DFT results

Crystal  Space group  System  Theory  Remark  Result
gas-phase dissociative ionization e⁻ + GaMe2(SMe) → GaMe(SMe) + CH3⁺ + 2 e⁻  -  -  PBE0-D3(BJ)//ωB97X-D3(BJ)  not checked against measurements  0 K thermochemical threshold energy 13.06 eV
H-passivated Si0.5Ge0.5(001)-2×1, except at the reaction site, pseudomorphic to Si with −2.0% in-plane strain  -  reaction Si2H6(g) → SiH3* + SiH3* (dissociative adsorption) at the two atoms of one dimer (bare Ge and bare Ge), surface cell area 2.36 nm²  transition-state theory on r2SCAN+rVV10  this method missed its lab check on barriers; one random arrangement of the alloy  log10 r (r in s⁻¹ per free site), from the gas phase at 1 Torr and 400 °C 0.9; log10 r (r in s⁻¹ per free site), from the gas phase at 1 Torr and 600 °C 1.0; log10 r (r in s⁻¹ per free site), from the gas phase at 1 Torr and 800 °C 1.2; log10 r (r in s⁻¹ per free site), from the gas phase at 1 Torr and 1000 °C 1.3; log10 k (s⁻¹) for barrier crossing from the adsorbed state, 400 °C 8.4; log10 k (s⁻¹) for barrier crossing from the adsorbed state, 600 °C 9.2
NO adsorbed on Si-terminated CoSi2(111)  -  -  rev-vdW-DF2  -  ΔZPE of adsorption 0.05 eV; net atoms-in-molecules (AIM) charge of the adsorbate -1.57 e; ΔΦ upon adsorption (1 adsorbate per 1.12 nm²) 0.11 eV; top harmonic vibrational frequency of the adsorbed species 888 cm-1
the hcp Ru(0001) / 7 N atoms per nm² / hcp Ru(0001) junction  -  listed from the bottom up, close-packed rows parallel  DFT (PBEsol)  the same calculation in r2SCAN missed its lab check; an idealized interface  work of separation W_sep at the weakest plane 3.55 J m-2
orthorhombic YPd  Cmcm, No. 63  (101) surface orientation, in-plane transport direction orthogonal to [10-1], no grain boundaries, purely diffuse surface scattering  r2SCAN + a Boltzmann size-effect model  not checked against measurements; its bulk resistivity comes from a calculation that missed its lab check  ρ(295 K) of a square wire, w = h = 5 nm 88.8 μΩ-cm; ρ(295 K) of a square wire, w = h = 10 nm 56.7 μΩ-cm; ρ(295 K) of a square wire, w = h = 20 nm 40.9 μΩ-cm
gaseous In(SiCl3)Cl2  -  -  ωB97X-D3(BJ)  -  dipole moment 2.19 D
P21/c monoclinic phase of ZrO2 with Ce dopants occupying 6.25% of cation sites  -  lattice-matched to the polar phase's (001) plane under -3% biaxial strain, own minimum-energy orientation, cation disorder from a single Zr30Ce2O64 SQS  DFT (LDA)  not checked against measurements; the monoclinic phase is strongly distorted  ΔE vs. polar Pca21 film -12.9 meV per formula unit
trimethylsilylated α-cristobalite SiO2(101) (2.4 OSiMe3/nm², 2.4 OH/nm²)  -  C atom (in C3H6O2; bonded to 3 H and C) of reacted EtCOOH (turned into C4H9O2 (with CH3 from the slab, on Si)), surface concentration Γ = 0.61 nm⁻²  r2SCAN+rVV10  one of several forms of this termination; other products may be lower  r(C-H) 1.09 Å; internuclear distance of the carbon-carbon bond 1.52 Å; Δz above the uppermost heavy atom of the adsorbate-free surface -1.1 Å
gaseous triethoxyarsine (As(OEt)3)  -  C atom (bonded to 3 H and C; one of 3 alike), isolated gas-phase molecule  PBEsol ΔSCF on r2SCAN+rVV10 geometries  its lab check passed, but lacked some of these elements  C 1s BE (vs. E_vac, one-point calibration to experiment) 290.59 eV; XPS chemical shift of C 1s vs. C bonded to 4 H in CH4(g) -0.25 eV
InGaZnO4 (amorphous, low density, 5.24 g/cm³)  -  Ga atom (bonded to 4 O at 1.83 to 1.87 Å), non-defective cell, melt-quench realization 7  r2SCAN with semicore states  such values missed their lab check; a learned potential made the glass  ⁷¹Ga quadrupolar coupling constant C_Q 9.3 MHz
HI adsorbed on Si-terminated ZrSi2(021) (axes c < a < b)  -  -  rev-vdW-DF2  -  ΔZPE of adsorption 0.03 eV; net atoms-in-molecules (AIM) charge of the adsorbate -0.08 e; ΔΦ upon adsorption (1 adsorbate per 0.92 nm²) -0.33 eV; top harmonic vibrational frequency of the adsorbed species 1801 cm-1
Hf on S's site in free-standing monolayer 2H-WS2  -  -  rev-vdW-DF2  -  favored charge state with the Fermi energy at the gap centre 0.00 e
MnP-type NiSi with Ti substituted on Ni sites at the (011) twin boundary  -  solute coverage of one atom per 0.66 nm²  DFT (PBEsol)  not checked against measurements  ΔW_sep per solute atom (Rice-Wang), solute at the most stable site of either fracture surface, negative for embrittlement -0.66 eV
amorphous TiO2 surface with an OH density of 4.1 nm⁻²  -  MoCl5 adsorbed on a full inhibitor layer of acetylacetone (enol) (bound by Hacac + OH* → C5H7O2* + H2O; 2.0 per nm²), surface cell area 1.46 nm², p = 10 Pa  transition-state theory on r2SCAN+rVV10  not checked against measurements; one patch of a glass that a learned potential made; with estimated vibrations  log10 θeq of the intact molecule at 400 °C, neglecting reactions -6.9
perovskite CaTiO3  -  (001) film at +2% biaxial strain, space group Pmn21, pseudocubic axes a ≤ b, single domain at 0 K and fixed strain  DFT (PBEsol)  the same calculation in r2SCAN+rVV10 missed its lab check; the cell is polar, so this may be a frozen ferroelectric's response; r2SCAN+rVV10 overestimates undoped CaTiO3's permittivity  mean static dielectric constant ε0 68.3; static εr perpendicular to the film surface 82.4; static dielectric constant along a 61.2; zero-frequency dielectric constant for E ∥ b 61.2; static relative permittivity along the c axis 82.4
the gas-phase dissociative ionization e⁻ + AlMe(OSiMe3) → AlMe + OSiMe3⁺ (rearranged) + 2 e⁻  -  -  B2GP-PLYP-D3(BJ)//ωB97X-D3(BJ)  not checked against measurements  0 K thermochemical threshold energy 10.24 eV